(0001) hexagonal Ir₃Ti surface (space group No. 194), film thickness 8.8 Å by HISS (remark: doubtful: it includes the strain energy of another functional's geometry) => E_surf 2.86 J/m²
PtZn3 (space group I4/mmm) by r2SCAN+SOC => D(E) averaged from about 0.4 eV below to about 0.4 eV above EF 0.217 states/eV per atom
orthorhombic FeSN (space group No. 31) by HSE03 => volume 10.4 Å³ per atom
hexagonal Co₃Si (space group No. 194), Mo-on-Co substitution, on 1 of 18 sublattice sites by r2SCAN+rVV10 => D(E) averaged from about 0.4 eV below to about 0.4 eV above EF 1.015 states/eV per atom